Calculated properties

Q: What does r²SCAN+rVV10 give for Sr2PbO4 in Pbam?
A: The hole polaron level depth (ε_pol − E_VBM) is 1.31 eV and the stabilisation energy of the self-trapped hole relative to the delocalised hole is 0.36 eV.

Q: What does derived from HSE06, and from the study of self-trapping (r²SCAN+rVV10, with the carrier's self-interaction removed), with any spin-orbit correction give for BaCa(CO3)2 in P21/m?
A: The computed E_g (incl. any SOC shift) − STH level depth is 4.68 eV.

Task: estimate the r²SCAN result for the monoclinic Pd4Cu3(40-1) surface in C2/m.
Answer: surface energy per unit area 1.65 J m-2

Q: What does r²SCAN give for Tl3VSe4 in I-43m?
A: The cell volume per atom is 29.9 A^3/atom.